Simulation summary

When an In atom (neighbours O at 2.09, 2.12, 2.12, 2.29 and 2.34 Å; nearest metal Zn at 3.10 Å; 2.35 Å from the defect) at an O vacancy (charge +1; the missing O was bonded to 2 In, 1 Ga and 1 Zn; nearest metals Ga at 1.8 Å, Zn at 2.3 Å, In at 2.4 Å, In at 3.1 Å and Ga at 3.7 Å) in amorphous InGaZnO4 with a low mass density of 5.24 g cm⁻³ is calculated with DFT (r2SCAN) (remark: not checked against measurements; a learned potential made the glass; this method's Ga and In couplings were 30 to 70% too small in two measured radicals; the isotropic part lacks core polarization; this form is never the stable one in HSE06), the ¹¹⁵In hyperfine tensor average (Axx + Ayy + Azz)/3 is 208 MHz, the ¹¹⁵In hyperfine coupling tensor principal component (smallest in magnitude) is 203 MHz, the ¹¹⁵In A-tensor principal value (middle by absolute value) is 205 MHz and the ¹¹⁵In hyperfine coupling tensor principal component (largest in magnitude) is 216 MHz.